Computed values

Formula & Symmetry & Functional & Remark & ΔH_mix relative to InGaAl₂O₆ (R3) and InGaSc₂O₆ (R3) [meV/atom] \\
\hline
InGaScAlO6 & R3 & r2SCAN+rVV10 & doubtful: it includes the strain energy of another functional's geometry & 24.55 \\